Simulation summary

- MnCo3 (R-3m): SevenNet-l3i5 (machine-learned potential) (remark: without LO-TO splitting) highest Γ-point phonon frequency 264 cm⁻¹
- Sc2GaAl2N5 (R3m), on the lattice of Sc2InAl2N5: DFT-HSE06 calculated energy gap 1.87 eV